Computed values

crystal & space group & case & theory & remark & result & measured \\
\hline
As5 Se8 & F-43m & - & r2SCAN+rVV10 & - & volume 25.8 Å³/atom & - \\
Y4Zn3In & R-3m & - & r2SCAN, harmonic & - & top of the phonon spectrum by r2SCAN 188 cm⁻¹; lowest phonon among the waves that double the cell (negative if imaginary) by r2SCAN 44 cm⁻¹; ratio of the lowest phonon gap's upper edge to its lower (1 if there is no gap) by r2SCAN 1; root-mean-square displacement of Zn along one axis at 0 K by r2SCAN 0.0523 Å; mean frequency of Zn's vibrations by r2SCAN 105 cm⁻¹; mean force constant of Zn by r2SCAN 46 N/m & - \\
C2 Sc2 Ta1 & C2/c & - & DFT (r2SCAN) & - & volume 14.6 Å³/atom & - \\
Ag1 Cd2 Ga1 Te4 & Cm & - & r2SCAN+rVV10 & - & density 5.85 g/cm³; energy above competing phases 43 meV/atom; cohesive energy 2.73 eV/atom & - \\
P1 Pd5 Sb1 & P4/mmm & - & DFT (r2SCAN) & - & density 10.29 g/cm³; energy above competing phases 8 meV/atom; cohesive energy 4.25 eV/atom; states at Fermi level 0.60 per eV per atom & - \\
Na4Cu3FeO8 & R-3m & - & DFT (r2SCAN) & - & largest atomic moment 3.94 μB; magnetisation 0.00 T; lead of parallel spins over the best other order -3 meV per magnetic atom & - \\
Eu1 Ge1 Li2 S4 & I-42m & - & DFT (r2SCAN) & the magnetic order is undecided & largest atomic moment 6.87 μB; magnetisation 0.00 T; lead of parallel spins over the best other order 0.0 meV per magnetic atom & - \\
S1 Se3 Zr2 & Pm & - & r2SCAN+rVV10 & - & density 5.00 g/cm³; energy above competing phases 1 meV/atom; cohesive energy 5.48 eV/atom & - \\
Ba2NiO4 & I4/mmm & - & DFT (r2SCAN) & the magnetic order is undecided & largest atomic moment 0.70 μB; magnetisation 0.09 T; size of the spin polarisation at Fermi level 65 %; lead of parallel spins over the best other order 0.0 meV per magnetic atom & - \\
Cd4 Hg1 S5 & I-4 & temperature: 600, bands: hse06, doping: 21 & Boltzmann transport with scattering in proportion to the density of states (r2SCAN's bands fitted to HSE06's, with spin-orbit coupling) & - & Seebeck coefficient with 10²¹ holes per cm³ at 600 K, with scattering in proportion to the density of states 78 μV/K & - \\
Ag1 N2 P1 & I-42d & - & at 0 K, r2SCAN & - & largest clamped Pockels coefficient r 1.65 pm/V; clamped n³r over the permittivity along the field in the best direction 1.92 pm/V; largest clamped n³r 21.4 pm/V & - \\
Ga4 Sc3 & Immm & - & r2SCAN+rVV10 & the magnetic order is undecided & largest atomic moment 0.22 μB; magnetisation 0.00 T; size of the spin polarisation at Fermi level 0.00 %; lead of parallel spins over the best other order -1 meV per magnetic atom & - \\
Al4 Cd1 O7 & C2/c & - & r2SCAN0 & - & electronic permittivity 2.68; lowest optical vibration at Γ 96 cm⁻¹; highest vibration at Γ, with the longitudinal shift 1017 cm⁻¹ & - \\
Ga2 Te5 & C2/m & - & rev-vdW-DF2 & - & density 5.80 g/cm³; energy above competing phases 5 meV/atom & Ga2 Te5 (tetragonal, I4/m): density = 5.85 g/cm³ (single crystal, directly measured density) \\
Bi2CuFeO6 & R3 & - & hybrid DFT (HSE06) & without scattering by spins, k-mesh untested & lattice thermal conductivity along a at 300 K by the Boltzmann equation in HSE06 3.50 W/(m K); lattice thermal conductivity along b at 300 K by the Boltzmann equation in HSE06 3.50 W/(m K); lattice thermal conductivity along c at 300 K by the Boltzmann equation in HSE06 2.53 W/(m K); mean lattice thermal conductivity with one isotope of each element at 300 K by the Boltzmann equation in HSE06 3.18 W/(m K); lattice thermal conductivity in its best direction at 300 K by the Boltzmann equation in HSE06 3.50 W/(m K) & - \\
Co2Si3 & P-4c2 & - & DFT (r2SCAN) & - & largest atomic moment 0.51 μB; magnetisation 0.19 T; size of the spin polarisation at Fermi level 19 %; lead of parallel spins over the best other order 9 meV per magnetic atom & - \\